DFT-PBEsol predicts that KMgZn₃Bi₃ [R3m] (remark: doubtful: the cell and its end members may not have kept one structure) has a formation energy referenced to the R3̄m phases of KMg₄Bi₃ and KZn₄Bi₃ of -4.797 meV/atom.